Calculated properties

Al4Sb3Se [Pmm2] was studied in DFT (r2SCAN), where its density equals 5.076 g/cm³, its mean distance to the nearest neighbour equals 2.797 Å, its lattice constant a equals 4.025 Å, its lattice constant b equals 6.434 Å, its lattice constant c equals 6.976 Å and its mean distance from the Al site to its 6 nearest neighbours equals 2.827 Å.

Within DFT (r2SCAN), Hf4GaSi [I422] is found to have a density of 11.78 g/cm³, a mean distance to the nearest neighbour of 2.752 Å, a lattice constant a of 6.626 Å, a lattice constant c of 5.213 Å and a mean distance from the Hf site to its 15 nearest neighbours of 3.198 Å.

PdCuAl2 [P4/mmm] was studied in DFT (r2SCAN), where its density equals 6.834 g/cm³, its mean distance to the nearest neighbour equals 2.605 Å, its lattice constant a equals 4.207 Å, its lattice constant c equals 3.074 Å and its mean distance from the Al site to its 12 nearest neighbours equals 2.728 Å.

MoNi2 [Cmcm] was studied in DFT (r2SCAN), where its density equals 9.829 g/cm³, its mean distance to the nearest neighbour equals 2.517 Å, its lattice constant a equals 7.680 Å, its lattice constant b equals 4.484 Å, its lattice constant c equals 4.186 Å and its mean distance from the Ni site to its 12 nearest neighbours equals 2.564 Å.

Within DFT (PBEsol), Fe2Ni3Pd [P4/mmm] is found to have a density of 9.531 g/cm³, a mean distance to the nearest neighbour of 2.480 Å, a lattice constant a of 2.545 Å, a lattice constant c of 10.60 Å and a mean distance from the Pd site to its 12 nearest neighbours of 2.599 Å.

Within r2SCAN+D3(BJ), SnClBr3 [Cc] is found to have a density of 4.249 g/cm³, a mean distance to the nearest neighbour of 2.504 Å, a lattice constant a of 7.515 Å, a lattice constant b of 14.94 Å, a lattice constant c of 6.540 Å and a β of the conventional cell of 123.0 °.

Na2Li2SnO4 [C2/m] was studied in DFT (r2SCAN), where its density equals 3.801 g/cm³, its mean distance to the nearest neighbour equals 2.037 Å, its lattice constant a equals 10.94 Å, its lattice constant b equals 3.186 Å, its lattice constant c equals 7.719 Å and its β of the conventional cell equals 128.0 °.

Within DFT (r2SCAN), CsLuO2 [R-3m] is found to have a density of 7.920 g/cm³, a mean distance to the nearest neighbour of 2.481 Å, a lattice constant a of 3.472 Å, a lattice constant c of 20.48 Å and a mean distance from the Lu site to its 6 nearest neighbours of 2.290 Å. Measurements on CsLuO2 (phase not stated) find a density of 7.8 g/cm³.

Sc2SnSi3O11 [P1] was studied in r2SCAN+D3(BJ), where its density equals 3.210 g/cm³, its mean distance to the nearest neighbour equals 1.709 Å, its lattice constant a equals 5.279 Å, its lattice constant b equals 5.308 Å, its lattice constant c equals 9.709 Å and its mean distance from the Sc site to its 5 nearest neighbours equals 2.034 Å.

NaICl2 [R-3m] was studied in hybrid DFT (HSE06), where its density equals 2.857 g/cm³, its mean distance to the nearest neighbour equals 2.727 Å, its lattice constant a equals 5.654 Å, its lattice constant c equals 13.90 Å and its mean distance from the Na site to its 14 nearest neighbours equals 3.748 Å.

Within hybrid DFT (HSE06), Ag3Sb11 [Cm] is found to have a density of 5.810 g/cm³, a mean distance to the nearest neighbour of 2.814 Å, a lattice constant a of 15.37 Å, a lattice constant b of 9.077 Å, a lattice constant c of 7.752 Å and a β of the conventional cell of 118.5 °.

barium silicide [P4_332] ((001) in-plane biaxial strain of +1.2%) was studied in DFT (r2SCAN), where its density equals 4.138 g/cm³, its mean distance to the nearest neighbour equals 2.768 Å, its shortest distance from Si to its first shell of neighbours equals 2.460 Å, its longest distance from Si to its first shell of neighbours equals 2.470 Å and its strain normal to the (001) plane equals -0.939 %. Experiment gives unstrained BaSi2 (orthorhombic BaSi2 type, Pnma) a density of 3.54 g/cm³.

Within DFT (r2SCAN), AgAu2In [P4/mmm] is found to have a density of 13.85 g/cm³, a mean distance to the nearest neighbour of 2.907 Å, a lattice constant a of 4.430 Å, a lattice constant c of 3.766 Å and a mean distance from the Ag site to its 12 nearest neighbours of 2.982 Å.

NbNiPd [I4mm] was studied in DFT (r2SCAN), where its density equals 9.855 g/cm³, its mean distance to the nearest neighbour equals 2.627 Å, its lattice constant a equals 3.247 Å, its lattice constant c equals 8.247 Å and its mean distance from the Ni site to its 9 nearest neighbours equals 2.660 Å.

Within DFT (r2SCAN), KRbMg2P2 [P4mm] is found to have a density of 2.514 g/cm³, a mean distance to the nearest neighbour of 2.903 Å, a lattice constant a of 4.465 Å, a lattice constant c of 7.788 Å and a mean distance from the Rb site to its 9 nearest neighbours of 3.550 Å.

Ta5Pd [Cmmm] was studied in DFT (r2SCAN), where its density equals 16.08 g/cm³, its mean distance to the nearest neighbour equals 2.788 Å, its lattice constant a equals 4.672 Å, its lattice constant b equals 13.50 Å, its lattice constant c equals 3.309 Å and its mean distance from the Ta site to its first shell of neighbours equals 2.992 Å.

RbNbS3 [Amm2] was studied in DFT (PBEsol), where its density equals 3.887 g/cm³, its mean distance to the nearest neighbour equals 2.499 Å, its lattice constant a equals 4.690 Å, its lattice constant b equals 6.946 Å, its lattice constant c equals 7.201 Å and its mean distance from the Rb site to its 11 nearest neighbours equals 3.431 Å.

TaSi [I4_1md] was studied in DFT (r2SCAN), where its density equals 10.26 g/cm³, its mean distance to the nearest neighbour equals 2.571 Å, its lattice constant a equals 3.397 Å, its lattice constant c equals 11.73 Å and its mean distance from the Si site to its 6 nearest neighbours equals 2.592 Å.

Within DFT (r2SCAN), TiCu5 [Cmmm] is found to have a density of 8.194 g/cm³, a mean distance to the nearest neighbour of 2.538 Å, a lattice constant a of 3.773 Å, a lattice constant b of 10.84 Å, a lattice constant c of 3.623 Å and a mean distance from the Cu site to its 12 nearest neighbours of 2.593 Å.

Li4CuAsBrCl [Imm2] was studied in hybrid DFT (HSE06), where its density equals 2.610 g/cm³, its mean distance to the nearest neighbour equals 2.439 Å, its lattice constant a equals 4.296 Å, its lattice constant b equals 6.199 Å, its lattice constant c equals 13.45 Å and its mean distance from the As site to its 6 nearest neighbours equals 2.390 Å.

Within DFT (r2SCAN), Sc2AgF8 [C2/m] is found to have a density of 4.179 g/cm³, a mean distance to the nearest neighbour of 2.058 Å, a lattice constant a of 6.792 Å, a lattice constant b of 10.64 Å, a lattice constant c of 3.886 Å and a β of the conventional cell of 98.11 °.

Within DFT (r2SCAN), L11 PdPt is found to have a density of 16.62 g/cm³, a mean distance to the nearest neighbour of 2.762 Å, a lattice constant a of 2.762 Å, a lattice constant c of 13.67 Å and a mean distance from the Pt site to its 12 nearest neighbours of 2.772 Å.

ZnInAl [P4/nmm] was studied in DFT (PBEsol), where its density equals 6.085 g/cm³, its mean distance to the nearest neighbour equals 2.668 Å and its mean distance from the Al site to its 8 nearest neighbours equals 2.754 Å.

ordered Mg0.5Zn0.5Se0.5S0.5 [I4_1md] was studied in DFT (r2SCAN), where its density equals 4.549 g/cm³, its mean distance to the nearest neighbour equals 2.542 Å, its lattice constant a equals 5.289 Å, its lattice constant c equals 10.48 Å and its mean distance from the Zn site to its 6 nearest neighbours equals 2.618 Å.

Within DFT (r2SCAN), BaAgAl6 [P4/mmm] is found to have a density of 3.917 g/cm³, a mean distance to the nearest neighbour of 2.764 Å, a lattice constant a of 4.542 Å, a lattice constant c of 8.367 Å and a mean distance from the Ba site to its 16 nearest neighbours of 3.534 Å.

Within DFT (r2SCAN), ZrMo2C [P63/mmc] is found to have a density of 8.145 g/cm³, a mean distance to the nearest neighbour of 2.358 Å, a lattice constant a of 3.087 Å, a lattice constant c of 14.59 Å and a mean distance from the Mo site to its 3 nearest neighbours of 2.122 Å.

Within DFT (r2SCAN), AgHg2InSe3S [Cm] is found to have a density of 6.652 g/cm³, a mean distance to the nearest neighbour of 2.564 Å, a lattice constant a of 8.635 Å, a lattice constant b of 8.616 Å, a lattice constant c of 7.355 Å and a β of the conventional cell of 125.5 °.

Cd5ZnTe2S2Se2 [Cm] was studied in hybrid DFT (HSE06), where its density equals 5.336 g/cm³, its mean distance to the nearest neighbour equals 2.574 Å, its lattice constant a equals 22.60 Å, its lattice constant b equals 4.306 Å, its lattice constant c equals 7.067 Å and its β of the conventional cell equals 90.47 °.

AgGa [P-6m2] was studied in DFT (r2SCAN), where its density equals 8.683 g/cm³, its lattice constant a equals 2.973 Å and its mean distance from the Ag site to its 12 nearest neighbours equals 2.889 Å.

Within DFT (r2SCAN), ordered Ba0.5Sr0.5WO4 [I-4] is found to have a density of 6.306 g/cm³, a mean distance to the nearest neighbour of 1.939 Å, a lattice constant a of 5.556 Å, a lattice constant c of 12.29 Å, a mean distance from Ba to its 8 nearest neighbours of 2.721 Å and a mean distance from Sr to its 8 nearest neighbours of 2.648 Å.

Hf2V3Ag [R-3m] was studied in DFT (r2SCAN), where its density equals 10.24 g/cm³, its mean distance to the nearest neighbour equals 2.715 Å, its lattice constant a equals 5.087 Å, its lattice constant c equals 13.40 Å and its mean distance from the Ag site to its 12 nearest neighbours equals 2.833 Å.

Nb6PdRh [Pm-3] was studied in DFT (r2SCAN), where its density equals 9.280 g/cm³, its mean distance to the nearest neighbour equals 2.643 Å, its lattice constant a equals 5.158 Å, its mean distance from Rh to its 12 nearest neighbours equals 2.880 Å and its mean distance from Pd to its 12 nearest neighbours equals 2.887 Å.